crystal	case	functional	remark	minimum energy thermochemically required for the reaction at 0 K [eV]
gas-phase dissociative electron attachment e⁻ + RuCpH → RuH + Cp⁻	-	PBE0-D3(BJ)//ωB97X-D3(BJ)	not checked against measurements	1.87
gas-phase dissociative electron attachment e⁻ + HfCl2(NMe2)2 → HfCl2(NMe2) + NMe2⁻	-	r2SCAN-D4//ωB97X-D3(BJ)	not checked against measurements	3.53
e + PCl4 → Cl + PCl3+ + 2e (dissociative ionization, gas phase)	-	B2GP-PLYP-D3(BJ)//ωB97X-D3(BJ)	not checked against measurements	10.60
electron-impact ion-pair formation from gas-phase CoO(OH)2 yielding CoO(OH)⁺ and OH⁻	-	r2SCAN-D4//ωB97X-D3(BJ)	not checked against measurements; a ground state's spin is unsure	11.50
gas-phase reaction e + BiBr → Br⁺ + Bi + 2e	-	PBE0-D3(BJ)//ωB97X-D3(BJ)	not checked against measurements	14.48
gas-phase dissociative ionization e⁻ + SiMe2(vinyl) → SiMe(vinyl) + CH3⁺ + 2 e⁻	-	ωB97M-V//ωB97X-D3(BJ)	not checked against measurements	12.25
Cl⁺ fragment ion production via e⁻ + PbCl4 → PbCl3 + Cl⁺ + 2e⁻ in the gas phase	-	B2GP-PLYP-D3(BJ)//ωB97X-D3(BJ)	not checked against measurements	15.33
e + ReOF2 → F + ReOF+ + 2e (dissociative ionization, gas phase)	-	CCSD(T)//ωB97X-D3(BJ)	not checked against measurements; some of this molecule's thresholds have a large triples correction	14.52
the gas-phase dissociative ionization e⁻ + SnHEt2 → SnHEt + C2H5⁺ + 2 e⁻	-	r2SCAN-D4//ωB97X-D3(BJ)	not checked against measurements	9.77
the gas-phase dissociative electron attachment e⁻ + Ru(cod) → Ru⁻ + cod	cod: 1,5-cyclooctadiene	ωB97M-V//ωB97X-D3(BJ)	not checked against measurements; an atom's spin-orbit lowering may be too small	1.95
gas-phase DEA pathway of SiH3SiH with SiH⁻ as the ionic fragment and SiH3 as the neutral fragment	-	ωB97M-V//ωB97X-D3(BJ)	not checked against measurements	1.55
gas-phase dissociative ionization e⁻ + Ge(OH)(dmap) → Ge(OH)⁺ + dmap + 2 e⁻	dmap: 1-dimethylamino-2-propoxo	PBE0-D3(BJ)//ωB97X-D3(BJ)	not checked against measurements	11.15
the gas-phase dissociative electron attachment e⁻ + Mn(OH)2 → Mn(OH)⁻ + OH	-	B2GP-PLYP-D3(BJ)//ωB97X-D3(BJ)	not checked against measurements	3.41
Br⁻ production by DEA to gas-phase PtBr4 with PtBr3 as the neutral fragment	-	CCSD(T)//ωB97X-D3(BJ)	not checked against measurements; a ground state's spin is unsure	-1.85
electron-impact fragmentation of BHFCl gas into the cation BHCl⁺ and the atomic anion F⁻	-	PBE0-D3(BJ)//ωB97X-D3(BJ)	not checked against measurements	11.53
the gas-phase dissociative ionization e⁻ + EtCOOH → CH3CH2CO2⁺ (rearranged) + H + 2 e⁻	parent molecule: propionic acid	ωB97M-V//ωB97X-D3(BJ)	-	11.62